Compound & Case & Functional & Remark & Result \\
\hline
amorphous multicomponent oxide with In, Ga and Zn cations in a mole ratio of 5:1:3 & O atom (bonded to 4 In; 3.57 Å from the defect) at interstitial H (charge +1; as a hydroxyl; nearest metals Zn at 2.3 Å, Zn at 2.6 Å, In at 2.6 Å, In at 2.6 Å and Ga at 2.8 Å) & r2SCAN & such values missed their lab check; a learned potential made the glass; the sign means little, as η is near 1 & ¹⁷O C_Q 2.49 MHz; quadrupole asymmetry parameter η 0.93 \\
clean Si(111)-2×2 with adatoms & band of the antisymmetric Si-H stretch of SiH2 bonded to two Si (one mode per cell) at the reacting site after the step Si2H6(g) → Si2H5* + H* (at an adatom and the nearest rest atom (bare Si and bare Si)), simulation cell of 1.5 nm² & r2SCAN+rVV10 & not checked against measurements; this method's intensities are noisy on Si and Ge, and weak ones by twofold or more; the product may have lower forms & IR intensity per cell with the field normal to the surface 0.7 km/mol \\
amorphous SiO2 with 4.1 OH per nm² & reaction [C2H3O2]* + Hf(MeCp)2Me(OMe) → Me* + [C2H3O2]Hf(MeCp)2(OMe) (Hf(MeCp)2Me(OMe) = methoxo(methyl)bis(methylcyclopentadienyl)hafnium) at a full inhibitor layer of acetic acid (bound by AcOH + OH* → C2H3O2* + H2O; 3.4 per nm²), 1.45 nm² cell, gas at 10 Pa & transition-state theory on rev-vdW-DF2//r2SCAN+rVV10 & not checked against measurements; an unconfirmed saddle; one patch of a glass that a learned potential made; the separated products may be too high; the slab has a lower form; with estimated vibrations & log10(r_net / s⁻¹) per site at 150 °C, competing reactions neglected -17.5; log10(r_net / s⁻¹) per site at 250 °C, competing reactions neglected -14.8; log10(r_net / s⁻¹) per site at 350 °C, competing reactions neglected -12.9 \\
V_OH defect (one H inside an O vacancy) in amorphous In2O3 & avg. over sites & HISS & a learned potential made the glass; not checked against measurements; in r2SCAN it would probably ionise first at some sites & minimum barrier for a single hop converting M–H to hydroxyl, q = +1 1.45 eV \\
amorphous In-Ga-Zn oxide (In:Ga:Zn = 1:1:2) & O atom (bonded to 1 In and 3 Zn; 2.91 Å from the defect) at an O vacancy holding one H (charge +1; as H on metal; the missing O was bonded to 2 In and 2 Zn; nearest metals In at 1.9 Å, Zn at 2.5 Å, In at 2.6 Å, Zn at 3.0 Å and Zn at 3.4 Å) & r2SCAN & not checked against measurements; a learned potential made the glass; without the cell's charged background, about 0.2 eV higher per unit of positive charge; with the core hole its sign may differ & initial-state chemical shift of the O 1s binding energy from its mean in the defect-free film 0.40 eV; initial-state O 1s core-level binding energy shift relative to the same atom in the defect-free structure 0.39 eV \\
bare Mo(110) & reaction OMe* + H* → MeOH (ligand's removal by adsorbed hydrogen; following MeOH → OMe* + H*), 1.12 nm² cell & rev-vdW-DF2//r2SCAN+rVV10 & not checked against measurements & forward reaction barrier, Ea,fwd 1.82 eV; activation energy of the reverse reaction starting from the adsorbed products 0.22 eV; max(Ej − Ei) over all states i and later states j of the reaction path, including the desorbed state 2.42 eV \\
product complex of the gas-phase protolysis ScCp3 + HI → ScCp2I + CpH & spin singlet & PW6B95-D3(BJ)//ωB97X-D3(BJ) & not checked against measurements & ΔH(298 K) relative to separated reactants -132.3 kJ/mol \\
amorphous multicomponent oxide with In, Ga and Zn cations in a mole ratio of 3:2:1 & O atom (bonded to 3 In; 3.07 Å from the defect) at an O vacancy (charge 0; the missing O was bonded to 2 In, 1 Ga and 1 Zn; nearest metals Zn at 1.7 Å, Ga at 1.7 Å, In at 2.6 Å, In at 3.0 Å and In at 3.7 Å) & HSE06 on r2SCAN geometries & such values missed their lab check; a learned potential made the glass & ¹⁷O C_Q 5.34 MHz \\